Computed values

gallium nitride, substitutional Ti impurity at the Ga site ($\mathrm{Ti_{Ga}}$), charge 0, spin 1/2, about Cs symmetry, nucleus: Ga with 4 N at 1.94 to 1.96 Å, 3.23 Å from the atom with the most spin, mean of 2 alike; HSE06 hybrid DFT (remark: the isotropic part lacks core polarization); ⁶⁹Ga A-tensor eigenvalue of least magnitude: 41.0 MHz; ⁶⁹Ga principal hyperfine coupling constant (second largest in magnitude): 41.9 MHz; ⁶⁹Ga principal hyperfine coupling constant (largest in magnitude): 47.8 MHz
bare monoclinic HfO2(-111), Ga atom (bonded to 3 C, and to O of the surface) of intact adsorbed GaMe3, coverage 0.76 per nm²; r2SCAN ΔSCF on r2SCAN+rVV10 geometries (remark: its lab check passed, but had no case like this; its calibration, in a metal, may not carry over); Ga 2p3/2 core ionization energy (relative to the vacuum level of the surface with no adsorbate, calibrated using one experimental peak): 1121.35 eV
unimolecular decomposition of the free SiFCl$_2$I cation to F + SiCl$_2$I⁺; ωB97M-V//ωB97X-D3(BJ) (remark: not checked against measurements); dissociation energy at 0 K: 4.16 eV
amorphous In$_2$O$_3$, O atom (bonded to 3 In; 2.75 Å from the defect) at interstitial H (charge +1; as a hydroxyl; nearest metals In at 2.7 Å, In at 2.7 Å, In at 2.7 Å, In at 2.8 Å and In at 2.9 Å); r2SCAN meta-GGA (remark: not checked against measurements; a learned potential made the glass; without the cell's charged background, about 0.2 eV higher per unit of positive charge; with the core hole its sign may differ); initial-state O 1s core-level binding energy shift relative to the O average in the defect-free film: 0.03 eV; initial-state oxygen 1s core-electron binding energy minus that of the same atom without the defect: 0.06 eV
Lu-doped wurtzite GaN with Lu on 16.7% of cation sites, (0001)-oriented film at 0% biaxial strain, single Ga$_{40}$Lu$_8$N$_{48}$ special quasirandom structure, monodomain; r2SCAN meta-GGA (remark: the same calculation in r2SCAN+rVV10 missed its lab check); effective d$_{33}$ of a film clamped by its substrate, along the film normal: 4.03 pm/V
orthorhombic Pca2₁ ZrO$_2$, (101) epitaxial film, in-plane biaxial strain 0%; DFT (PBEsol) (remark: not checked against measurements); direction-averaged clamped-strain static permittivity: 26.3; static dielectric constant perpendicular to the film plane at constant strain: 25.1; mean high-frequency relative permittivity: 5.52; long-axis (a) static dielectric constant, strain-clamped: 22.6; static relative permittivity ε$_r$ along the b axis at constant strain: 29.0; static dielectric tensor component ε$_{33}$ at fixed strain, with 3 along the polar axis c: 27.4
bare NiAl(110), C atom (bonded to 3 H and Si; one of 3 alike) of intact adsorbed SiMe3(OMe), coverage 1.08 per nm²; PBEsol ΔSCF on r2SCAN+rVV10 geometries (remark: not checked against measurements; the hole is probably overscreened in this small cell); core-level C 1s binding-energy shift (relative to C bonded to 3 H and Si in gaseous SiMe3(OMe), after adding the adsorbate-free surface's work function): -0.35 eV
OH-terminated amorphous SiO$_2$ (4.1 OH nm⁻²), reaction O-[C8H11O2Si]* + MoO2Cl2 → O-MoOCl2(O[C8H11O2Si])* at a full inhibitor layer of trimethoxy(phenyl)silane (bound by SiPh(OMe)3 + H* → SiC8H11O2* + CH4O; 2.1 per nm²), 10 Pa gas pressure, 1.45 nm² cell; transition-state theory on ωB97M-V//r2SCAN+rVV10 (remark: not checked against measurements; one patch of a glass that a learned potential made; the slab has a lower form; with estimated vibrations); log10 of the rate constant from the adsorbed state in s⁻¹ at 400 °C: 1.0